Simulation summary

PBEsol run on CaMn₂P₂ (space group P-3m1) finished: magnetic moment = 0.7 μB per atom
HSE06 run on BeHg₃Se₂Te₂ (space group Cmm2) finished: effective mass of electrons = 0.07 m_0
PBEsol run on ZrNbSiC (space group P-6m2) finished: mean atomic volume = 15 A^3/atom
r2SCAN+SOC run on Tl2PdHgCl6 (space group C2/m) finished: formation energy = -0.9 eV atom⁻¹
MACE-MPA-0 (machine-learned potential) run on ZrTiPd (space group P4/nmm) finished: isotropic shear modulus μ (Hill approximation) = 35.23 GPa, Young's modulus E in the Hill approximation = 96.47 GPa, C11 = 163.1 GPa, C12 = 86.10 GPa, C13 = 113.6 GPa, C33 = 159.3 GPa
PBEsol run on ZrTaAl₄ (space group F-43m) finished: calculated electronic band gap = 0.0 eV
PBEsol run on NbPt₂Ni (space group C2/m) finished: DOS near EF (about ±0.4 eV) = 1.145 states/eV per atom, spin polarization near the Fermi level = 2.99 %, frequency of the highest optical mode at Γ in the computed cell = 215.2 1/cm, largest local spin magnetic moment μ_spin = 0.081 μB
r²SCAN run on PtPdGeSi (space group Pmn2₁) finished: mean atomic volume = 16 A^3/atom